GGA-PBEsol run on (010)-oriented orthorhombic Au₂Al surface (Cmc2₁), 17.7 Å film (remark: doubtful) finished: work function Φ = 4.75 eV
MS-PBEl run on (100)-oriented orthorhombic Rh₃GeBi₂ surface (Cmc2₁), 11.6 Å film finished: work function Φ = 4.21 eV
r²SCAN run on (112̄0)-oriented hexagonal LaRhGe surface (P6₃/mmc), 6.4 Å film finished: work function Φ = 3.40 eV
HSE run on V3Al (P4/mmm), (110) surface, 10.8 Å film finished: work function Φ = 4.74 eV
DFT-LDA run on CoSe (cobalt(II) selenide), two-dimensional (2D) nanosheet finished: work function Φ = 4.43 eV
MS0 run on Pt2CuIn (I4/mmm), (100) surface, 8.1 Å film finished: work function Φ = 4.79 eV
GGA-PBEsol run on (101̄0)-oriented rhombohedral LaRh₂NiGa₄ surface (R3̄m), 6.0 Å film finished: work function Φ = 4.04 eV
GGA-PBEsol run on (001)-oriented monoclinic TiSiGe surface (P2/c), 6.3 Å film finished: work function Φ = 4.66 eV
r2SCAN+rVV10 run on (101)-oriented tetragonal Ti₅Fe₄Ga surface (P4/mmm), 8.6 Å film finished: work function Φ = 3.94 eV
EV93 run on (100)-oriented tetragonal BaCu₂P₂ surface (P4/nmm), 6.3 Å film finished: work function Φ = 3.26 eV
r²SCAN run on (112̄0)-oriented rhombohedral Y₂PtTe surface (R3m), 8.3 Å film finished: work function Φ = 3.38 eV
GGA-PBEsol run on InAu2SbBi2 (R3m), (11-20) surface, 9.4 Å film finished: work function Φ = 4.30 eV
r2SCAN+SOC run on Sc3Ga (P63/mmc), (0001) surface, 9.8 Å film finished: work function Φ = 3.73 eV
TASK run on (112̄0)-oriented rhombohedral BaPdZnAl surface (R3m), 8.7 Å film finished: work function Φ = 2.07 eV
r²SCAN run on (101̄1)-oriented rhombohedral La₄Ga₂Al surface (R3̄m), 8.8 Å film finished: work function Φ = 2.67 eV
r2SCAN+SOC run on CaYZn4 (Immm), (100) surface, 4.4 Å film finished: work function Φ = 3.50 eV